Calculated properties

## VRu6Si5 (Cmmm), 99Ru Mössbauer spectrum
r2SCAN meta-GGA results
⟨δ⟩ relative to Ru metal: -0.40 mm/s